First-principles data

Cu₃Al (Pmmn), freestanding (001) thin film (t = 0.89 nm), with the a axis shorter than b, 8 atomic layers, both faces Al/Cu-terminated and cut 0.77 Å above the next Cu layer, 300 K, current along [100] | r2SCAN (remark: not checked against measurements) | ballistic conductance per width (Fermi level shifted by -0.2 eV) 10.2 G₀/nm | ballistic conductance per width (Fermi level shifted by -0.1 eV) 9.57 G₀/nm | ballistic conductance per width (Fermi level shifted by +0.1 eV) 9.13 G₀/nm | ballistic conductance per width (Fermi level shifted by +0.2 eV) 9.29 G₀/nm
PtAl (P2₁3), freestanding (100) thin film (t = 1.22 nm), 10 atomic layers, both faces Al/Pt-terminated and cut 0.92 Å above the next Al/Pt layer, with 4.2 N atoms/nm² adsorbed in an ordered layer on the top face, 300 K, current along the more conductive in-plane <100> axis | RPBE on rescaled r²SCAN geometries (remark: not checked against measurements) | ballistic conductance per width (Fermi level shifted by -0.2 eV) 4.07 G₀/nm | ballistic conductance per width (Fermi level shifted by -0.1 eV) 3.59 G₀/nm | ballistic conductance per width (Fermi level shifted by +0.1 eV) 4.54 G₀/nm | ballistic conductance per width (Fermi level shifted by +0.2 eV) 5.27 G₀/nm
AuAl₂ (Fm3̄m), freestanding (110) thin film (t = 0.21 nm), 1 atomic layer, 300 K, current along [1-10] | r2SCAN (remark: not checked against measurements) | ballistic conductance per width 4.63 G₀/nm | ballistic conductance per cross-sectional area 1.69 ×10¹⁵ S/m² | ratio to the bulk's ballistic conductance per area 2.37 | ratio to the bulk's conductivity (at the same constant relaxation time) 1.94
CoSi (P2₁3), freestanding (100) thin film (t = 1.75 nm), 32 atomic layers, both faces Co/Si-terminated and cut 0.87 Å above the next Co/Si layer, with 5.2 F atoms/nm² adsorbed in an ordered layer on the top face, 300 K, current along the less conductive in-plane <100> axis | PBEsol on rescaled r²SCAN geometries (remark: not checked against measurements; functionals differ widely on its moments) | ballistic conductance per width (Fermi level shifted by -0.2 eV) 5.04 G₀/nm | ballistic conductance per width (Fermi level shifted by -0.1 eV) 4.08 G₀/nm | ballistic conductance per width (Fermi level shifted by +0.1 eV) 3.94 G₀/nm | ballistic conductance per width (Fermi level shifted by +0.2 eV) 3.59 G₀/nm
WC (P6̄m2), freestanding (0001) thin film (t = 1.28 nm), 9 atomic layers, both faces W-terminated, with 6.8 F atoms/nm² adsorbed in an ordered layer on the top face, 300 K, current along [1-100] | r2SCAN (remark: not checked against measurements) | ballistic conductance per width (Fermi level shifted by -0.2 eV) 5.39 G₀/nm | ballistic conductance per width (Fermi level shifted by -0.1 eV) 5.29 G₀/nm | ballistic conductance per width (Fermi level shifted by +0.1 eV) 5.88 G₀/nm | ballistic conductance per width (Fermi level shifted by +0.2 eV) 5.97 G₀/nm
TiSi₂ (Cmcm), freestanding (010) thin film (t = 2.93 nm), 21 atomic layers, both faces Si-terminated and cut 1.99 Å above the next Ti layer, 300 K, current along [100] | PBEsol on rescaled r²SCAN geometries (remark: not checked against measurements) | ballistic conductance per width (Fermi level shifted by -0.2 eV) 17.3 G₀/nm | ballistic conductance per width (Fermi level shifted by -0.1 eV) 16.0 G₀/nm | ballistic conductance per width (Fermi level shifted by +0.1 eV) 15.2 G₀/nm | ballistic conductance per width (Fermi level shifted by +0.2 eV) 14.2 G₀/nm
MoSi₂ (I4/mmm), freestanding (110) thin film (t = 2.94 nm), 13 atomic layers, with 5.6 O atoms/nm² adsorbed in an ordered layer on the top face, 300 K, current along [1-1-1] | r2SCAN (remark: not checked against measurements) | ballistic conductance per width (Fermi level shifted by -0.2 eV) 5.56 G₀/nm | ballistic conductance per width (Fermi level shifted by -0.1 eV) 5.70 G₀/nm | ballistic conductance per width (Fermi level shifted by +0.1 eV) 8.71 G₀/nm | ballistic conductance per width (Fermi level shifted by +0.2 eV) 8.79 G₀/nm
Re (P63/mmc), free-standing 0.72 nm thick (10-10) film, 6 atomic layers, both faces Re-terminated and cut 0.80 Å above the next layer, 300 K, current along [1-210] | r2SCAN (remark: not checked against measurements) | ballistic conductance per width 12.3 G₀/nm | ballistic conductance per cross-sectional area 1.33 ×10¹⁵ S/m² | ratio to the bulk's ballistic conductance per area 1.20 | ratio to the bulk's conductivity (at the same constant relaxation time) 1.06
Al₂Sc (Fd3̄m), freestanding (111) thin film (t = 2.84 nm), 25 atomic layers, both faces Al-terminated and cut 1.64 Å above the next Sc layer, 300 K, current along [10-1] | PBEsol on rescaled r²SCAN geometries (remark: not checked against measurements) | ballistic conductance per width (Fermi level shifted by -0.2 eV) 17.6 G₀/nm | ballistic conductance per width (Fermi level shifted by -0.1 eV) 18.0 G₀/nm | ballistic conductance per width (Fermi level shifted by +0.1 eV) 13.5 G₀/nm | ballistic conductance per width (Fermi level shifted by +0.2 eV) 12.0 G₀/nm
TaN (P6̄m2), freestanding (0001) thin film (t = 1.3 nm), 9 atomic layers, both faces Ta-terminated, with 6.7 F atoms/nm² adsorbed in an ordered layer on the top face, 300 K, current along [1-100] | RPBE on rescaled r²SCAN geometries (remark: not checked against measurements; a slightly lower magnetic state may exist) | ballistic conductance per width (Fermi level shifted by -0.2 eV) 6.86 G₀/nm | ballistic conductance per width (Fermi level shifted by -0.1 eV) 6.03 G₀/nm | ballistic conductance per width (Fermi level shifted by +0.1 eV) 4.52 G₀/nm | ballistic conductance per width (Fermi level shifted by +0.2 eV) 3.58 G₀/nm
Pt₂Si (I4/mmm), freestanding (001) thin film (t = 0.4 nm), 3 atomic layers, both faces Si-terminated, 300 K, current along [010] | r2SCAN (remark: not checked against measurements) | ballistic conductance per width 1.59 G₀/nm | ballistic conductance per cross-sectional area 0.310 ×10¹⁵ S/m² | ratio to the bulk's ballistic conductance per area 0.624 | ratio to the bulk's conductivity (at the same constant relaxation time) 0.480
HfN (Fm3̄m), freestanding (111) thin film (t = 1.69 nm), 13 atomic layers, both faces Hf-terminated, 300 K, current along [1-21] | PBEsol on rescaled r²SCAN geometries (remark: not checked against measurements; functionals differ widely on its moments) | ballistic conductance per width (Fermi level shifted by -0.2 eV) 16.0 G₀/nm | ballistic conductance per width (Fermi level shifted by -0.1 eV) 17.2 G₀/nm | ballistic conductance per width (Fermi level shifted by +0.1 eV) 18.6 G₀/nm | ballistic conductance per width (Fermi level shifted by +0.2 eV) 16.5 G₀/nm
OsAl (Pm3̄m), freestanding (100) thin film (t = 1.05 nm), 7 atomic layers, both faces Al-terminated, 300 K, current along [010] | r2SCAN (remark: not checked against measurements) | ballistic conductance per width 12.2 G₀/nm | ballistic conductance per cross-sectional area 0.902 ×10¹⁵ S/m² | ratio to the bulk's ballistic conductance per area 0.718 | ratio to the bulk's conductivity (at the same constant relaxation time) 0.541
ZrN (Fm3̄m), freestanding (100) thin film (t = 2.98 nm), 13 atomic layers, 300 K, current along [011] | PBEsol + non-self-consistent spin-orbit coupling on rescaled r²SCAN geometries (remark: not checked against measurements) | ballistic conductance per width (Fermi level shifted by -0.2 eV) 37.2 G₀/nm | ballistic conductance per width (Fermi level shifted by -0.1 eV) 38.5 G₀/nm | ballistic conductance per width (Fermi level shifted by +0.1 eV) 40.0 G₀/nm | ballistic conductance per width (Fermi level shifted by +0.2 eV) 41.3 G₀/nm
Al₃Ir (P6₃/mmc), freestanding (112̄0) thin film (t = 0.64 nm), 3 atomic layers, 300 K, current along [0001] | PBEsol + non-self-consistent spin-orbit coupling on rescaled r²SCAN geometries (remark: not checked against measurements) | ballistic conductance per width (Fermi level shifted by -0.2 eV) 2.97 G₀/nm | ballistic conductance per width (Fermi level shifted by -0.1 eV) 2.79 G₀/nm | ballistic conductance per width (Fermi level shifted by +0.1 eV) 3.19 G₀/nm | ballistic conductance per width (Fermi level shifted by +0.2 eV) 2.78 G₀/nm
TaP (I4₁md), freestanding (100) thin film (t = 1.83 nm), 11 atomic layers, 300 K, current along [010] | PBEsol on rescaled r²SCAN geometries (remark: not checked against measurements; functionals differ widely on its moments) | ballistic conductance per width 4.76 G₀/nm | ballistic conductance per cross-sectional area 0.203 ×10¹⁵ S/m² | ratio to the bulk's ballistic conductance per area 3.98 | ratio to the bulk's conductivity (at the same constant relaxation time) 2.04
Pt (Fm3̄m), freestanding (111) thin film (t = 1.13 nm), 5 atomic layers, with 7.5 F atoms/nm² adsorbed in an ordered layer on the top face, 300 K, current along [10-1] | PBEsol + non-self-consistent spin-orbit coupling (remark: not checked against measurements) | ballistic conductance per width (Fermi level shifted by -0.2 eV) 18.8 G₀/nm | ballistic conductance per width (Fermi level shifted by -0.1 eV) 19.8 G₀/nm | ballistic conductance per width (Fermi level shifted by +0.1 eV) 15.5 G₀/nm | ballistic conductance per width (Fermi level shifted by +0.2 eV) 13.8 G₀/nm
Ti (P6₃/mmc), freestanding (101̄1) thin film (t = 1.78 nm), 16 atomic layers, both faces Ti-terminated and cut 0.37 Å above the next layer, 300 K, current along [11-2-3] | PBEsol on rescaled r²SCAN geometries (remark: not checked against measurements; functionals differ widely on its moments) | ballistic conductance per width 9.37 G₀/nm | ballistic conductance per cross-sectional area 0.412 ×10¹⁵ S/m² | ratio to the bulk's ballistic conductance per area 0.577 | ratio to the bulk's conductivity (at the same constant relaxation time) 0.288 | share of the ballistic conductance in the majority spin channel 47 %
CuAl₂ (I4/mcm), freestanding (100) thin film (t = 0.8 nm), 8 atomic layers, both faces Al-terminated and cut 1.09 Å above the next Al layer, with 3.5 N atoms/nm² adsorbed in an ordered layer on the top face, 300 K, current along [001] | r2SCAN (remark: not checked against measurements; partly reconstructed from the ideal cut) | ballistic conductance per width (Fermi level shifted by -0.2 eV) 4.75 G₀/nm | ballistic conductance per width (Fermi level shifted by -0.1 eV) 5.70 G₀/nm | ballistic conductance per width (Fermi level shifted by +0.1 eV) 4.94 G₀/nm | ballistic conductance per width (Fermi level shifted by +0.2 eV) 4.57 G₀/nm
TaSi₂ (P6₂22), freestanding (101̄0) thin film (t = 1.61 nm), 23 atomic layers, both faces Si-terminated and cut 0.66 Å above the next Si layer, 300 K, current along [1-210] | PBEsol on rescaled r²SCAN geometries (remark: not checked against measurements) | ballistic conductance per width 5.30 G₀/nm | ballistic conductance per cross-sectional area 0.256 ×10¹⁵ S/m² | ratio to the bulk's ballistic conductance per area 0.684 | ratio to the bulk's conductivity (at the same constant relaxation time) 0.437
Al₃Hf (I4/mmm), freestanding (112) thin film (t = 1.17 nm), D022 structure, 5 atomic layers, 300 K, current along [1-10] | PBEsol + non-self-consistent spin-orbit coupling on rescaled r²SCAN geometries (remark: not checked against measurements) | ballistic conductance per width (Fermi level shifted by -0.2 eV) 4.86 G₀/nm | ballistic conductance per width (Fermi level shifted by -0.1 eV) 4.43 G₀/nm | ballistic conductance per width (Fermi level shifted by +0.1 eV) 5.42 G₀/nm | ballistic conductance per width (Fermi level shifted by +0.2 eV) 5.13 G₀/nm
Al3Sc (Pm-3m), free-standing 1.3 nm thick (110) film, 9 atomic layers, both faces Al-terminated, with 4.2 N atoms/nm² adsorbed in an ordered layer on the top face, 300 K, current along [1-10] | r2SCAN (remark: not checked against measurements) | ballistic conductance per width 5.19 G₀/nm | ballistic conductance per cross-sectional area 0.309 ×10¹⁵ S/m² | ratio to the bulk's ballistic conductance per area 0.541 | ratio to the bulk's conductivity (at the same constant relaxation time) 0.260 | ratio to the clean film's ballistic conductance (along the same crystal direction) 0.725
NbSi₂ (P6₂22), freestanding (0001) thin film (t = 2.2 nm), 10 atomic layers, 300 K, current along [11-20] | RPBE on rescaled r²SCAN geometries (remark: not checked against measurements) | ballistic conductance per width (Fermi level shifted by -0.2 eV) 10.3 G₀/nm | ballistic conductance per width (Fermi level shifted by -0.1 eV) 11.0 G₀/nm | ballistic conductance per width (Fermi level shifted by +0.1 eV) 10.8 G₀/nm | ballistic conductance per width (Fermi level shifted by +0.2 eV) 9.79 G₀/nm
TaC (Fm3̄m), freestanding (100) thin film (t = 0.45 nm), 2 atomic layers, 300 K, current along [011] | RPBE on rescaled r²SCAN geometries (remark: not checked against measurements) | ballistic conductance per width (Fermi level shifted by -0.2 eV) 5.76 G₀/nm | ballistic conductance per width (Fermi level shifted by -0.1 eV) 5.83 G₀/nm | ballistic conductance per width (Fermi level shifted by +0.1 eV) 6.42 G₀/nm | ballistic conductance per width (Fermi level shifted by +0.2 eV) 6.58 G₀/nm
OsSi (Pm-3m), free-standing 1.1 nm thick (111) film, 13 atomic layers, both faces Si-terminated, 300 K, current along [10-1] | RPBE on rescaled r²SCAN geometries (remark: not checked against measurements) | ballistic conductance per width 8.43 G₀/nm | ballistic conductance per cross-sectional area 0.586 ×10¹⁵ S/m² | ratio to the bulk's ballistic conductance per area 1.22 | ratio to the bulk's conductivity (at the same constant relaxation time) 0.838
Ir (Fm3̄m), freestanding (111) thin film (t = 3.11 nm), 14 atomic layers, with 7.8 F atoms/nm² adsorbed in an ordered layer on the top face, 300 K, current along [1-21] | PBEsol on rescaled r²SCAN geometries (remark: not checked against measurements) | ballistic conductance per width 61.5 G₀/nm | ballistic conductance per cross-sectional area 1.54 ×10¹⁵ S/m² | ratio to the bulk's ballistic conductance per area 0.760 | ratio to the bulk's conductivity (at the same constant relaxation time) 0.594 | ratio to the clean film's ballistic conductance (along the same crystal direction) 0.908
Ru₂Al₃ (I4/mmm), freestanding (101) thin film (t = 0.36 nm), 6 atomic layers, both faces Al-terminated and cut 0.58 Å above the next Al layer, 300 K, current along [1-1-1] | r2SCAN (remark: not checked against measurements; partly reconstructed from the ideal cut) | ballistic conductance per width (Fermi level shifted by -0.2 eV) 2.15 G₀/nm | ballistic conductance per width (Fermi level shifted by -0.1 eV) 1.84 G₀/nm | ballistic conductance per width (Fermi level shifted by +0.1 eV) 1.43 G₀/nm | ballistic conductance per width (Fermi level shifted by +0.2 eV) 1.54 G₀/nm
TaAs (I41md), free-standing 0.59 nm thick (001) film, 4 atomic layers, unlike faces with the top one Ta-terminated, with 8.4 F atoms/nm² adsorbed in an ordered layer on the top face, 300 K, current along the more conductive in-plane <100> axis | RPBE on rescaled r²SCAN geometries (remark: not checked against measurements) | ballistic conductance per width (Fermi level shifted by -0.2 eV) 3.70 G₀/nm | ballistic conductance per width (Fermi level shifted by -0.1 eV) 4.12 G₀/nm | ballistic conductance per width (Fermi level shifted by +0.1 eV) 4.97 G₀/nm | ballistic conductance per width (Fermi level shifted by +0.2 eV) 4.31 G₀/nm
HfSi₂ (Cmcm), freestanding (001) thin film (t = 0.73 nm), 4 atomic layers, 300 K, current along [1-10] | r2SCAN (remark: not checked against measurements) | ballistic conductance per width 4.77 G₀/nm | ballistic conductance per cross-sectional area 0.508 ×10¹⁵ S/m² | ratio to the bulk's ballistic conductance per area 2.09 | ratio to the bulk's conductivity (at the same constant relaxation time) 2.72
Ta₂N (P3̄m1), freestanding (0001) thin film (t = 1.47 nm), 9 atomic layers, both faces Ta-terminated and cut 1.26 Å above the next N layer, 300 K, current along [11-20] | PBEsol on rescaled r²SCAN geometries (remark: not checked against measurements) | ballistic conductance per width 10.2 G₀/nm | ballistic conductance per cross-sectional area 0.540 ×10¹⁵ S/m² | ratio to the bulk's ballistic conductance per area 0.781 | ratio to the bulk's conductivity (at the same constant relaxation time) 0.570
Os (P6₃/mmc), freestanding (0001) thin film (t = 0.65 nm), 3 atomic layers, with 7.7 F atoms/nm² adsorbed in an ordered layer on the top face, 300 K, current along [11-20] | PBEsol on rescaled r²SCAN geometries (remark: not checked against measurements) | ballistic conductance per width 8.65 G₀/nm | ballistic conductance per cross-sectional area 1.04 ×10¹⁵ S/m² | ratio to the bulk's ballistic conductance per area 0.874 | ratio to the bulk's conductivity (at the same constant relaxation time) 0.753 | ratio to the clean film's ballistic conductance (along the same crystal direction) 0.689
Nb (Im-3m), free-standing 3.99 nm thick (110) film, 17 atomic layers, 300 K, current along [1-1-1] | PBEsol + non-self-consistent spin-orbit coupling on rescaled r²SCAN geometries (remark: not checked against measurements; a lower magnetic state may have been missed) | ballistic conductance per width (Fermi level shifted by -0.2 eV) 85.4 G₀/nm | ballistic conductance per width (Fermi level shifted by -0.1 eV) 83.0 G₀/nm | ballistic conductance per width (Fermi level shifted by +0.1 eV) 72.6 G₀/nm | ballistic conductance per width (Fermi level shifted by +0.2 eV) 67.5 G₀/nm